Computed values

r2SCAN run on Na3Ir4O12 (P1) finished: density ρ = 6.76 g/cc, E_coh per atom = 4.53 eV atom⁻¹
r2SCAN run on BaZr12C9O6 (#123) finished: density ρ = 6.20 g/cc, ΔE vs. competing phases = 139 meV per atom, E_coh per atom = 7.35 eV atom⁻¹, density of states at the Fermi energy = 0.12 per eV per atom
r2SCAN run on CsRbMg2P2 (#129) finished: density ρ = 3.25 g/cc, ΔE vs. competing phases = 0 meV per atom, E_coh per atom = 2.72 eV atom⁻¹
r2SCAN run on Ni2GaSi (P-6m2) finished: density ρ = 6.79 g/cc, E_coh per atom = 4.65 eV atom⁻¹, density of states at the Fermi energy = 0.407 per eV per atom
r2SCAN run on Ti5Ru8Ge3 (#221) finished: density ρ = 9.41 g/cc, ΔE vs. competing phases = 6 meV per atom, E_coh per atom = 6.12 eV atom⁻¹
PBEsol run on orthorhombic InS (Pnnm) finished: density ρ = 5.28 g/cc, ΔE vs. competing phases = -24 meV per atom [measured: density = 5.18 g/cm³]
r2SCAN+U run on NaMn2FeO6 (#12) finished: density ρ = 3.85 g/cc, ΔE vs. competing phases = 17 meV per atom
vdW-DF-cx run on CsSi3BP4 (#12) finished: density ρ = 2.87 g/cc, ΔE vs. competing phases = 52 meV per atom